* an O vacancy near the interface of HfO2/SiO2 on Si0.75Ge0.25(001) strained to Si, 2.6 Å into the amorphous SiO2 from interface 1, the upper (001) face of Si0.75Ge0.25 against SiO2, total charge 0, reaction: among the atoms of Si-Si + H2, a step that breaks H-H and forms Hf-O, Si-H and Si-H: HISS (remark: one path at one site in one model; the reactants have a lower arrangement; not checked against measurements) energy of reaction (final minus initial state) -2.64 eV
* amorphous Ta2O5 with 4.7 OH/nm², reaction O-H* + Hf(NEtMe)4 → O-Hf(NEtMe)3* + HNEtMe (Hf(NEtMe)4 = tetrakis(ethylmethylamido)hafnium), 1.27 nm² cell, gas at 10 Pa: transition-state theory on ωB97M-V//r²SCAN+rVV10 (remark: not checked against measurements; an upper limit; one patch of a glass that a learned potential made; the slab has a lower form) Arrhenius activation energy for desorption of the gaseous product at 250 °C 0.99 eV, common logarithm of k_des in s⁻¹ for the volatile product at 250 °C 8.7
* H-covered Co(0001) (1 ML, fcc sites), H2 adsorbed, 0.84 nm² cell: r²SCAN+rVV10 shift in the slab cell's dipole moment caused by adsorption (positive end towards vacuum counted as positive) 0.00 e Å, adsorbate-induced work function shift 0.00 eV, zero-point energy correction to the adsorption energy 0.02 eV, harmonic adsorption entropy at 250 °C and 1 bar -44 J/(mol K)
* dried amorphous SiO2, with strained, exposed Si and 1.4 free OH per nm², surface Si atom (bonded to 3 O, and to O of the adsorbate; 1.5 Å below the adsorbate-free surface's top heavy atom) beside reacted BuPO3H2 (split into C4H10O3P (on Si) and H (on O)), coverage 0.69 per nm²: r²SCAN ΔSCF on r²SCAN+rVV10 geometries (remark: its lab check passed, but had no case like this; one small patch, and a learned potential made the glass; the surface is metastable, as it has a lower form; other products may be lower) Si 2p3/2 binding energy (referenced to the vacuum level of the adsorbate-free surface, calibrated to one measured line) 109.16 eV, ΔBE(Si 2p3/2) vs. the substrate peak 0.35 eV, initial-state component of the Si 2p3/2 binding energy shift with respect to the substrate line 0.33 eV, core-hole screening contribution to the Si 2p3/2 BE shift relative to the substrate signal 0.02 eV
* dissociation of adsorbed cyclo[C(CHCH2)CHCHCHCHCH] into cyclo[C(CHCH)CHCHCHCHCH]* and H* on Ru(0001): harmonic transition-state theory on RPBE//rev-vdW-DF2 decadic logarithm of the forward rate coefficient in s⁻¹ at 200 °C 8.2, decadic logarithm of the forward rate coefficient in s⁻¹ at 300 °C 9.0, decadic logarithm of the forward rate coefficient in s⁻¹ at 400 °C 9.6, 300 °C reverse rate constant per site at unit coverages, log10(k/s⁻¹) 6.6, log10 of the fraction of gas-phase collisions with the surface that lead to reaction at 300 °C 0.0
* gas-phase reaction As(NEt2)3 + NH3 → As(NH2)(NEt2)2 + HNEt2: PBE0-D3(BJ) (remark: not checked against measurements; the barrier from the reactants' complex may be much higher) single-step enthalpy barrier at 298 K from separated reactants 122.3 kJ mol⁻¹, entropy of the transition state relative to the separated reactants at 298 K and 1 bar, single step -172 J/(mol K)
* α-Al2O3 (R-3c), Ta on Al's site, charge +2, no free-carrier scattering, 1e20 defects/cm³: HSE06 (partly with r²SCAN force constants) + T-matrix and Boltzmann transport (remark: the same calculation in r2SCAN missed its lab check on dopants that give free carriers; the defect's scattering is probably a little low) average defect scattering rate of 2 THz phonons from the force-constant difference alone 0.47 ns⁻¹, average defect scattering rate of 3 THz phonons from the force-constant difference alone 2.6 ns⁻¹, average defect scattering rate of 4 THz phonons from the force-constant difference alone 9.9 ns⁻¹, average defect scattering rate of 6 THz phonons from the force-constant difference alone 110 ns⁻¹, average defect scattering rate of 8 THz phonons from the force-constant difference alone 150 ns⁻¹, average defect scattering rate of 12 THz phonons from the force-constant difference alone 170 ns⁻¹
* low-density a-InGaZnO4 (ρ = 5.53 g/cm³), O atom (neighbours Ga at 1.80 Å (which has 4 O), Zn at 2.06 Å (4 O), In at 2.17 Å (6 O)), defect-free, quenched sample 1, 1 eV broadening, energy scale calibrated to ZnO's measured peak: r²SCAN with half a core hole (remark: not checked against measurements; a learned potential made the glass) oxygen K-edge photoabsorption cross section at peak 1 of 3 1.14 Mb, cross section at the 2nd of 3 maxima in the O K-edge NEXAFS 0.75 Mb, absolute height of the 3rd of 3 oxygen K-edge absorption peaks 0.43 Mb